Calculated properties

PBE0-D3(BJ)//ωB97X-D3(BJ) run on gas-phase reaction Si(OCH3)3(CH2CH2CH3) + cyclo[OSiH2OSiH2OSiH2] → Si(OCH3)2(CH2CH2CH3)(OSiH2OSiH2OSiH2OCH3), second reactant: a molecular model of a siloxane ring of three Si; surface modeled: silica (remark: not checked against measurements) finished: reaction enthalpy ΔHr (298 K) = -55.4 kJ mol⁻¹
PBE0-D3(BJ)//ωB97X-D3(BJ) run on gas-phase ligand exchange Ru(CH3)Cp(CO)2 + Si2H6 → RuHCp(CO)2 + CH3SiH2SiH3 (remark: not checked against measurements) finished: reaction enthalpy ΔHr (298 K) = -69.2 kJ mol⁻¹
ωB97M-V//PBE0-D3(BJ) run on gas-phase reaction TiF3 → TiF2 + F finished: heat of reaction, ΔH, at 298 K = 609.6 kJ mol⁻¹
r2SCAN-D4//PBE0-D3(BJ) run on gas-phase reaction Al(Me-amd)(C2H5)2 → Al(Me-amd)(C2H5)(CH2) + CH3, Me-amd: N,N'-dimethylacetamidinate (remark: not checked against measurements) finished: heat of reaction, ΔH, at 298 K = 315.7 kJ mol⁻¹
PBE0-D3(BJ) run on gas-phase reaction InMe2(NHMe) → InHMe2 + HN=CH2 (remark: not checked against measurements) finished: ΔrH(298 K) = 134.2 kJ mol⁻¹, ΔS_rxn at 298 K and 1 bar = 152 J/(mol K)
PBE0-D3(BJ) run on gas-phase reaction BMe2(OEt) → BMe2(OH) + C2H4 (remark: not checked against measurements) finished: ΔrH(298 K) = 69.7 kJ mol⁻¹, ΔS_rxn at 298 K and 1 bar = 156 J/(mol K)
PBE0-D3(BJ) run on the gas-phase reaction GaMe2(OtBu) → GaMe2(OH) + Me2C=CH2 (remark: not checked against measurements) finished: ΔrH(298 K) = 60.9 kJ mol⁻¹, ΔS_rxn at 298 K and 1 bar = 184 J/(mol K)
ωB97M-V//ωB97X-D3(BJ) run on gas-phase reaction MoOF4 + cyclo[OSiH2OSiH2OSiH2] → MoO(OSiH2OSiH2OSiH2F)F3, second reactant: a molecular model of a siloxane ring of three Si; surface modeled: silica (remark: not checked against measurements; the new group bends back onto the metal, which a surface may not allow) finished: reaction enthalpy ΔHr (298 K) = -84.1 kJ mol⁻¹, reaction Gibbs free energy (T = 100 °C, p = 1 bar) = -26.6 kJ mol⁻¹, reaction Gibbs free energy (T = 200 °C, p = 1 bar) = -10.8 kJ mol⁻¹, reaction Gibbs free energy (T = 300 °C, p = 1 bar) = 4.8 kJ mol⁻¹, reaction Gibbs free energy (T = 400 °C, p = 1 bar) = 20.2 kJ mol⁻¹
PW6B95-D3(BJ)//ωB97X-D3(BJ) run on the gas-phase protolysis TiF4 + CH3CH(CH3)OH → Ti(CH3CH(CH3)O)F3 + HF (remark: the same calculation in ωB97M-V missed its lab check on transition metals' reaction enthalpies) finished: reaction enthalpy ΔHr (298 K) = 12.3 kJ mol⁻¹
ωB97M-V//ωB97X-D3(BJ) run on gas-phase reaction Al(CH3)3 + B(OH)(OSiH3)2 → Al(OB(OSiH3)2)(CH3)2 + CH4, second reactant: a molecular model of boron's hydroxyl; surface modeled: silica (remark: not checked against measurements; the new group bends back onto the metal, which a surface may not allow) finished: reaction enthalpy ΔHr (298 K) = -160.0 kJ mol⁻¹, reaction Gibbs free energy (T = 100 °C, p = 1 bar) = -144.2 kJ mol⁻¹, reaction Gibbs free energy (T = 200 °C, p = 1 bar) = -139.8 kJ mol⁻¹, reaction Gibbs free energy (T = 300 °C, p = 1 bar) = -135.2 kJ mol⁻¹, reaction Gibbs free energy (T = 400 °C, p = 1 bar) = -130.6 kJ mol⁻¹
r2SCAN-D4//PBE0-D3(BJ) run on gas-phase reaction Pd(acac)2 + HF → PdF(acac) + Hacac, acac: acetylacetonato (remark: not checked against measurements) finished: ΔrH(298 K) = 157.2 kJ mol⁻¹
RPBE//PBE0-D3(BJ) run on gas-phase reaction Al(acac)I2 → Al(acac)I + I, acac: acetylacetonate (remark: not checked against measurements) finished: heat of reaction, ΔH, at 298 K = 316.9 kJ mol⁻¹